Computed values

[RPBE//rev-vdW-DF2] surface reaction HCOOH(ads) + Br(ads) → HCOO(ads) + HBr(ads) on Mo(110) (remark: not checked against measurements): reaction energy with each species adsorbed separately = 1.42 eV
[optB88-vdW//rev-vdW-DF2] the reaction AlH2F* → AlH2* + F* on Ru(0001) (remark: this method puts whole depositions too far uphill): reaction energy with each species adsorbed separately = 1.80 eV
[rev-vdW-DF2] reaction RhCp(CO)2* → RhCp(CO)* + CO* on Rh(211) (remark: this method puts whole depositions too far uphill; a bond is so stretched that an adsorbate may be little more than its pieces): reaction energy with each species adsorbed separately = -0.29 eV
[r2SCAN+rVV10//rev-vdW-DF2] CHC(C)OH* → CHC(C)O* + H* on Ir(211) (remark: not checked against measurements): reaction energy with each species adsorbed separately = -0.11 eV